SG4 gives TaRuCo (No. 194) (at 6 GPa) a near-Fermi-level density of states (DOS, window half-width ≈ 0.2 eV) of 0.643 states/eV per atom. MS2 predicts that PdCu2Sn2 (No. 187) has a near-Fermi-level density of states (DOS, window half-width ≈ 0.2 eV) of 0.271 states/eV per atom. TASK gives Ba2Rh2Zn (No. 166) (remark: doubtful) a near-Fermi-level density of states (DOS, window half-width ≈ 0.2 eV) of 0.502 states/eV per atom. DFT (PBEsol) gives Co4GaAlSn2 (No. 47) a near-Fermi-level density of states (DOS, window half-width ≈ 0.2 eV) of 0.409 states/eV per atom, a spin polarisation in the vicinity of the Fermi level of 11.60 % and a maximum site-projected spin moment of 0.669 μB.